CoPt2Al2 (space group Imm2) by EAM (force field) -> minimum optical phonon frequency ω_min at the Γ point (imaginary modes negative) 79.34 cm^-1
NbRuN (space group P4/nmm) by MACE-MPA-0 (machine-learned potential) -> minimum optical phonon frequency ω_min at the Γ point (imaginary modes negative) 78.85 cm^-1
Li2LaRh (space group Cmcm) by PET-MAD-S 1.6 (machine-learned potential) -> minimum optical phonon frequency ω_min at the Γ point (imaginary modes negative) 40.59 cm^-1
C7H10O5 (space group P21, monoclinic), at 3 GPa by r2SCAN+D3(BJ) -> minimum optical phonon frequency ω_min at the Γ point (imaginary modes negative) 62.68 cm^-1